{"compound": "a Si vacancy with added 3 H near the interface of amorphous SiO2 on amorphous InGaZnO4", "system": "1.8 Å into the amorphous SiO2 from interface 1", "method": "hybrid DFT (HSE06)", "remark": "one site in one model; includes a wider rearrangement of the stack; an unsure charge correction; not checked against measurements", "total binding energy with respect to 3 isolated H atoms (positive = stable), with the charge state held at -1 [eV]": 13.79, "E_bind(3 H) referenced to free atoms, positive for binding, at E_F = E_C of a-InGaZnO4 [eV]": 12.21}